Calculated properties

* substitutional Al at the Ti site in an amorphous Al₂O₃ stack between TiN(001) electrodes, interface 1, electrode-side interfacial plane, coordination 5 N + 1 O, 8.6×10^13 cm^-2: r2SCAN (remark: one site in one model; not checked against measurements) formation energy at the electrode's Fermi level (against fcc Al and hcp Ti) 1.45 eV
* Ti substituting for Si in a stack of amorphous SiO₂ sandwiched between TiN(001) electrodes, with 1.7 nm⁻² of excess O, d = 2.1 Å from the electrode's outermost plane, interface 1, 1 N + 3 O coordination, 8.6×10¹³ cm^-2: r2SCAN (remark: one site in one model; not checked against measurements) formation energy at the electrode's Fermi level (against hcp Ti and Si) -1.57 eV
* interstitial F in a stack of monoclinic HfO2(001) between Ti3AlC(001) electrodes, 4.1 Å inside the electrode from interface 1, 7.5×10¹³ per cm²: LAK (remark: one site in one model; not checked against measurements) formation energy at the electrode's Fermi level (against F2 molecules) -2.32 eV
* an O vacancy in a stack of monoclinic HfO2(010) between W(110) electrodes, 6.3 Å from the electrode's outer plane at interface 1, in the monoclinic HfO2, at a site bonded to 3 Hf, 9.4×10¹³ per cm²: LAK (remark: one site in one model; far spins add noise; not checked against measurements) formation energy at the electrode's Fermi level (against O2 molecules) 6.74 eV, scavenging energy to move this site's O into the electrode (negative if favourable) (between the electrode's inner atoms) 7.54 eV, energy to move this site's O to the nearer interface (negative if favourable) 1.87 eV